Calculated properties

Formula  Symmetry  Case  Theory  Result  experiment
Ca2ScNbO6  Fm-3m  -  DFT-r2SCAN  volumetric mass density 4.067 g/cm^3; average nearest-neighbour interatomic distance 2.143 Å; length of lattice vector a 8.004 Å; mean bond length at the Ca site for 12-fold coordination 2.830 Å  -
MgZn3Te4  P-43m  -  DFT-r2SCAN  volumetric mass density 5.087 g/cm^3; average nearest-neighbour interatomic distance 2.674 Å; length of lattice vector a 6.202 Å; mean bond length at the Zn site for 4-fold coordination 2.662 Å; mean bond length at the Mg site for 4-fold coordination 2.760 Å  -
Ca2Sn2GeP  P4mm  -  DFT-r2SCAN  volumetric mass density 4.366 g/cm^3; average nearest-neighbour interatomic distance 2.648 Å; length of lattice vector a 4.231 Å; cell length c 8.947 Å; avg. 1NN shell distance (Ge site) 2.529 Å  -
MnFe2Si  Fm-3m  -1.5% uniaxial strain along [001]  DFT-PBEsol  volumetric mass density 7.699 g/cm^3; average nearest-neighbour interatomic distance 2.390 Å; shortest Si–X distance (X in the first shell) 2.390 Å; first-shell Si bond distance (max.) 2.390 Å; strain averaged over the two transverse directions 0.705 %  -
Li2PbSSe2  Cmc21  -  DFT-HSE06  volumetric mass density 4.461 g/cm^3; average nearest-neighbour interatomic distance 2.523 Å; length of lattice vector a 12.64 Å; cell parameter along the b axis 7.201 Å; cell length c 6.724 Å; average of the 4 shortest interatomic distances from the Pb site 2.573 Å  -
Mg2IrAl3  R-3m  -  DFT-r2SCAN  volumetric mass density 5.366 g/cm^3; average nearest-neighbour interatomic distance 2.706 Å; length of lattice vector a 5.257 Å; cell length c 12.48 Å; average of the 6 shortest interatomic distances from the Ir site 2.575 Å  -
ReOs7  P-6m2  -  DFT-r2SCAN  volumetric mass density 22.32 g/cm^3; average nearest-neighbour interatomic distance 2.677 Å; length of lattice vector a 5.490 Å; cell length c 4.326 Å; mean bond length at the Re site for 12-fold coordination 2.716 Å; mean bond length at the Os site for 12-fold coordination 2.713 Å  -
In4P3Bi  P-43m  -  DFT-r2SCAN  volumetric mass density 5.523 g/cm^3; average nearest-neighbour interatomic distance 2.626 Å; length of lattice vector a 6.117 Å; average of the 4 shortest interatomic distances from the P site 2.601 Å  -
Fe3Ni3Ga2  Fmmm  -  DFT-r2SCAN  volumetric mass density 8.497 g/cm^3; average nearest-neighbour interatomic distance 2.498 Å; length of lattice vector a 6.699 Å; cell parameter along the b axis 7.411 Å; cell length c 7.606 Å; mean bond length at the Fe site for 12-fold coordination 2.562 Å  -
NbWS3Te  P3m1  -  rVV10  volumetric mass density 6.583 g/cm^3; average nearest-neighbour interatomic distance 2.530 Å; length of lattice vector a 3.392 Å; cell length c 12.67 Å; average of the 3 shortest interatomic distances from the W site 2.448 Å  -
Ti3Si3Mo2Ru4  I4/mmm  -  DFT-r2SCAN  volumetric mass density 8.295 g/cm^3; average nearest-neighbour interatomic distance 2.595 Å; length of lattice vector a 4.216 Å; cell length c 18.56 Å; mean bond length at the Ti site for 8-fold coordination 2.616 Å; mean bond length at the Si site for 8-fold coordination 2.615 Å  -
As2SeSBr2  Pm  -  HSE06+D3  volumetric mass density 4.366 g/cm^3; average nearest-neighbour interatomic distance 2.498 Å; mean bond length at the Se site for 3-fold coordination 2.548 Å; mean bond length at the S site for 3-fold coordination 2.436 Å  -
ordered Ga0.75Al0.25As0.25Sb0.75  Cm  -  DFT-r2SCAN  volumetric mass density 5.129 g/cm^3; average nearest-neighbour interatomic distance 2.559 Å; length of lattice vector a 14.13 Å; cell parameter along the b axis 4.265 Å; cell length c 7.382 Å; β (conventional cell) 100.0 deg  -
ordered Ga0.75Al0.25P0.75Sb0.25  Amm2  -  DFT-r2SCAN  volumetric mass density 4.193 g/cm^3; average nearest-neighbour interatomic distance 2.398 Å; length of lattice vector a 3.975 Å; cell parameter along the b axis 7.968 Å; cell length c 11.27 Å; average of the 4 shortest interatomic distances from the P site 2.402 Å  -
Sr3SnO4  Amm2  -  DFT-HSE06  volumetric mass density 5.418 g/cm^3; average nearest-neighbour interatomic distance 2.344 Å; length of lattice vector a 5.005 Å; cell parameter along the b axis 7.508 Å; cell length c 7.269 Å; average of the 6 shortest interatomic distances from the Sn site 2.576 Å  -
CdN6  C2  -  DFT-r2SCAN  volumetric mass density 3.255 g/cm^3; average nearest-neighbour interatomic distance 1.315 Å; β (conventional cell) 102.6 deg; shortest Cd–X distance (X in the first shell) 2.212 Å  CdN6 (orthorhombic, Pbca): density 3.24 g/cm³ (298 K)
BaSO4  Cmcm  -  DFT-r2SCAN  volumetric mass density 3.800 g/cm^3; average nearest-neighbour interatomic distance 1.687 Å; length of lattice vector a 7.614 Å; cell parameter along the b axis 6.875 Å; cell length c 7.794 Å; average of the 8 shortest interatomic distances from the Ba site 2.779 Å  BaSO4 (orthorhombic, Pnma): density 4.5 g/cm³ (298 K)
Rh4Ga3Ge  P4/mmm  -  DFT-PBEsol  volumetric mass density 10.59 g/cm^3; average nearest-neighbour interatomic distance 2.600 Å; length of lattice vector a 2.930 Å; cell length c 12.66 Å; avg. 1NN shell distance (Rh site) 2.718 Å  -
Mg3PtSi3Ge2  P-62m  -  DFT-r2SCAN  volumetric mass density 5.372 g/cm^3; average nearest-neighbour interatomic distance 2.614 Å; length of lattice vector a 6.657 Å; cell length c 4.007 Å; average of the 12 shortest interatomic distances from the Si site 2.862 Å  -
LiAlSe2O8  C2/m  -  DFT-r2SCAN  volumetric mass density 3.827 g/cm^3; average nearest-neighbour interatomic distance 1.683 Å; length of lattice vector a 8.010 Å; cell parameter along the b axis 5.315 Å; cell length c 6.525 Å; β (conventional cell) 92.52 deg  -
CdCN2  I-42d  -  DFT-r2SCAN  volumetric mass density 3.787 g/cm^3; average nearest-neighbour interatomic distance 1.467 Å; length of lattice vector a 9.693 Å; cell length c 5.691 Å; average of the 4 shortest interatomic distances from the Cd site 2.216 Å  -
Lu2S  P63mc  -  DFT-r2SCAN  volumetric mass density 9.036 g/cm^3; average nearest-neighbour interatomic distance 2.676 Å; length of lattice vector a 3.649 Å; cell length c 12.18 Å; average of the 3 shortest interatomic distances from the Lu site 2.676 Å  -
LaRh2Zn4  I4/mmm  -  DFT-r2SCAN  volumetric mass density 8.817 g/cm^3; average nearest-neighbour interatomic distance 2.589 Å; length of lattice vector a 6.493 Å; cell length c 5.416 Å; average of the 9 shortest interatomic distances from the Zn site 2.724 Å  -
K4Ga3BC4  Imm2  -  DFT-r2SCAN  volumetric mass density 3.581 g/cm^3; average nearest-neighbour interatomic distance 2.236 Å; length of lattice vector a 3.335 Å; cell parameter along the b axis 20.62 Å; cell length c 5.723 Å; mean bond length at the B site for 3-fold coordination 1.784 Å  -
RhCuAl4  R-3m  -  DFT-r2SCAN  volumetric mass density 4.694 g/cm^3; average nearest-neighbour interatomic distance 2.502 Å; length of lattice vector a 4.073 Å; cell length c 20.27 Å; average of the 8 shortest interatomic distances from the Rh site 2.513 Å  -
Zr2NbN  P63/mmc  -  DFT-r2SCAN  volumetric mass density 7.125 g/cm^3; average nearest-neighbour interatomic distance 2.481 Å; length of lattice vector a 3.182 Å; cell length c 15.39 Å; average of the 12 shortest interatomic distances from the Nb site 3.147 Å  -
Cs3KAg4O4  P1  -  DFT-r2SCAN  volumetric mass density 4.468 g/cm^3; average nearest-neighbour interatomic distance 2.321 Å; length of lattice vector a 6.296 Å; cell parameter along the b axis 7.838 Å; cell length c 7.845 Å; avg. 1NN shell distance (Ag site) 2.048 Å  -
Cd4Al2PNO4  Cm  -  DFT-r2SCAN  volumetric mass density 5.527 g/cm^3; average nearest-neighbour interatomic distance 1.987 Å; length of lattice vector a 6.186 Å; cell parameter along the b axis 10.16 Å; cell length c 5.865 Å; β (conventional cell) 93.21 deg  -
W3Mo  Immm  -  DFT-PBEsol  volumetric mass density 17.23 g/cm^3; average nearest-neighbour interatomic distance 2.726 Å; length of lattice vector a 3.146 Å; cell parameter along the b axis 4.452 Å; cell length c 8.909 Å; average of the 8 shortest interatomic distances from the W site 2.726 Å  -
BaCu2In  Pmma  -  DFT-r2SCAN  volumetric mass density 6.636 g/cm^3; average nearest-neighbour interatomic distance 2.732 Å; length of lattice vector a 5.797 Å; cell parameter along the b axis 4.042 Å; cell length c 8.101 Å; mean bond length at the Ba site for 13-fold coordination 3.573 Å  -
BaCu3B2  P6/mmm  -  DFT-r2SCAN  volumetric mass density 7.207 g/cm^3; average nearest-neighbour interatomic distance 2.305 Å; length of lattice vector a 5.659 Å; cell length c 2.904 Å; average of the 4 shortest interatomic distances from the Cu site 2.186 Å  -
ordered Ga0.2In0.8As  Cm  -  DFT-r2SCAN  volumetric mass density 5.502 g/cm^3; average nearest-neighbour interatomic distance 2.570 Å; length of lattice vector a 14.11 Å; cell parameter along the b axis 4.256 Å; cell length c 10.43 Å; β (conventional cell) 119.4 deg  -